{"formula": "Cd3HgTl4Cl4", "sg": "I-42m, no. 121", "case": "(001) in-plane biaxial strain of +2.4%", "xc": "PET-OMat-S (machine-learned potential)", "volume [Å³/atom]": 32.7}
{"formula": "K2PbBiSb", "sg": "Ima2, no. 46", "xc": "r²SCAN", "volume [Å³/atom]": 43.0}